Simulation summary

With DFT-PBEsol, we obtain for CoCu5 (space group P2/m) a formation enthalpy of 0.1 eV per atom.
With DFT (LDA), we obtain for Ti2Al3Co3 (space group R-3m) (remark: doubtful: the average over energy may be far from the value at the Fermi level itself, and can even change the other way) a density of states within about 0.4 eV of the Fermi energy of 0.773 states/eV per atom.
With MACE-MPA-0 (machine-learned potential), we obtain for Sr4CrFeO6 (space group C2/m) (-0.8% uniaxial strain along [001]) a ΔE vs. the undeformed cell of 0.383 meV/atom and a uniaxial tensile stress (negative in compression) of -0.841 GPa.
With OFR2, we obtain for Mo8Ni (space group I4/mmm) a density of states within about 0.2 eV of the Fermi energy of 1.054 states/eV per atom.